DFT results

With PBEsol, we obtain for Sr2AlO3H in I4mm (+3% biaxial strain in the (110) plane) a total (electronic + ionic) dielectric constant of 13.6.
Calculations on AgBF4 in Cmcm with PBEsol yield a total (electronic + ionic) dielectric constant of 5.7.
Calculations on BaSrCa4P4 in C2/m with PBEsol yield a total (electronic + ionic) dielectric constant of 15.4.
With SOGGA, we obtain for NaInS2 in P3m1 a total (electronic + ionic) dielectric constant of 11.8.
With r2SCAN, we obtain for ZrMo2O8 in C2/c (+2% [100] uniaxial strain, lateral dimensions fixed) a total (electronic + ionic) dielectric constant of 14.8.
With PBEsol, we obtain for K3Ag3Bi2 in R-3m (remark: doubtful) a total (electronic + ionic) dielectric constant of 16.4.
Calculations on InGa3N4 in R3m with PBEsol (remark: doubtful) yield a total (electronic + ionic) dielectric constant of 12.2.
Calculations on Li2InGaO4 in I-4 with PBEsol yield a total (electronic + ionic) dielectric constant of 7.8.
With r2SCAN, we obtain for Cs2GaF5 in P4/mmm a total (electronic + ionic) dielectric constant of 5.8.
With PBEsol, we obtain for LiN3 in C2/m a total (electronic + ionic) dielectric constant of 9.4.
With PBEsol, we obtain for LiZnAsO4 in I-4 a total (electronic + ionic) dielectric constant of 6.3.
With PBEsol, we obtain for SrHfV2O8 in C2/m (+1.5% uniaxial deformation along [001]) a total (electronic + ionic) dielectric constant of 15.1.
With r2SCAN+D3(BJ), we obtain for Lu2Si2O7 in C2/m a total (electronic + ionic) dielectric constant of 8.4.
With PBEsol, we obtain for ScAgF4 in P4/mmm a total (electronic + ionic) dielectric constant of 14.9.
Calculations on CsYBiH in P3m1 (at the lattice parameters of CsInBiH) with PBEsol yield a total (electronic + ionic) dielectric constant of 9.0.
With PBEsol, we obtain for K4Pt2Se3S in C2 a total (electronic + ionic) dielectric constant of 10.2.
With r2SCAN, we obtain for Fr2AgAsCl6 in Fm-3m ((001) biaxial strain, ε = -2.4%) a total (electronic + ionic) dielectric constant of 18.7.
With PBEsol, we obtain for CsSnH2Br in Cm a total (electronic + ionic) dielectric constant of 17.2.
With r2SCAN, we obtain for Ga5Sc3N8 in P3m1 a total (electronic + ionic) dielectric constant of 11.4.
Experiment gives unstrained ZnS (phase not stated) a static permittivity of 8.4 (low frequency). Calculations on 15R-ZnS in R3m ((0001) biaxial strain, ε = +1.6%) with PBEsol yield a total (electronic + ionic) dielectric constant of 9.1.
Calculations on Ca2In4S7O in R3m with PBEsol (remark: doubtful) yield a total (electronic + ionic) dielectric constant of 13.8.
Calculations on Na4Ba3SrAs4 in P-43m with r2SCAN yield a total (electronic + ionic) dielectric constant of 10.2.
With LDA, we obtain for CaMg2PAs in P3m1 a total (electronic + ionic) dielectric constant of 15.2.
With r2SCAN+D3(BJ), we obtain for LiIrS2 in R-3m a total (electronic + ionic) dielectric constant of 26.6.
With PBEsol, we obtain for Ga3P2Sb in Imm2 (remark: doubtful) a total (electronic + ionic) dielectric constant of 15.3.
Calculations on YSc2InN4 in I-4m2 with PBEsol (remark: doubtful) yield a total (electronic + ionic) dielectric constant of 73.7.
With PBEsol, we obtain for Zn2GeSiP4 in I-4 (remark: doubtful) a total (electronic + ionic) dielectric constant of 13.2.
Experimentally, ZrO2 (Fm-3m) has a static permittivity of 27.2 (cubic). With PBEsol, we obtain for cubic ZrO2 in Fm-3m a total (electronic + ionic) dielectric constant of 40.3.
Calculations on Th2N2ClF in R3m with PBEsol yield a total (electronic + ionic) dielectric constant of 15.2.
Experimentally, NaCl (Fm-3m) has a static permittivity of 5.9 (halite, 100 Hz to 10 MHz). With PBEsol, we obtain for rock-salt NaCl in Fm-3m a total (electronic + ionic) dielectric constant of 6.0.
With r2SCAN, we obtain for FrNa2AsS4 in I-42m ((100) biaxial strain, ε = +1.5%) a total (electronic + ionic) dielectric constant of 6.9.
With r2SCAN, we obtain for Sr2HfSe4 in Pbam (at the lattice parameters of Sr2HfS4) (remark: doubtful) a total (electronic + ionic) dielectric constant of 18.8.